Calculated properties

| formula | system | method | remark | result |
|---|---|---|---|---|
| CH3CHOH* on PF3-precovered Ru(0001), 2.9 PF3 nm⁻² | 1.02 nm² cell | rev-vdW-DF2 | this method missed its lab check on clean surfaces | formation energy (against CH4(g), H2O(g) and H2(g)) 1.15 eV; change in adsorption energy from the clean surface (positive if weaker) -0.08 eV |
| conversion of [Ag(C2H3N3)(H2O)2]⁺ plus C2H3N3 to [Ag(C2H3N3)2]⁺ plus 2 H2O in aqueous medium | ligand, in any protonation state: 1,2,4-triazole | ωB97M-V/SMD//B3LYP-D4 with no outer waters | this method missed its lab check; the method's mean absolute error on like measurements is 9.3 log units | log10 of the binding constant at 25 °C 3.5; standard Gibbs energy of reaction at 25 °C -20.2 kJ/mol |
| amorphous ternary oxide containing indium and gallium in a mole ratio of 1 to 5 | O atom (neighbours Ga at 1.88 Å (which has 4 O), Ga at 1.93 Å (5 O), Ga at 1.95 Å (5 O); 2.73 Å from the defect) at an O vacancy holding two H (charge 0; as two H on metals; the missing O was bonded to 1 In and 2 Ga; nearest metals Ga at 1.6 Å, Ga at 2.1 Å, In at 2.4 Å, Ga at 3.2 Å and Ga at 3.6 Å) | r2SCAN meta-GGA | such values missed their lab check; a learned potential made the glass | quadrupole coupling C_Q of ¹⁷O 4.51 MHz; field-gradient asymmetry η 0.12 |
| amorphous oxide with a metal composition of In:Ga:Zn = 1:1:4 | O atom (neighbours Zn at 1.90 Å (which has 4 O), Zn at 1.92 Å (4 O), Zn at 1.93 Å (4 O), In at 2.58 Å (6 O); 2.68 Å from the defect) at interstitial H (charge -1; as H on metal; nearest metals Zn at 1.7 Å, In at 2.0 Å, Zn at 2.8 Å, In at 3.3 Å and Zn at 3.4 Å) | r²SCAN ΔSCF | not checked against measurements; a learned potential made the glass; usually not the lowest form at this charge; without the cell's charged background, about 0.2 eV higher per unit of positive charge | core-level O 1s binding-energy shift (relative to its element's mean in the defect-free film) -0.36 eV |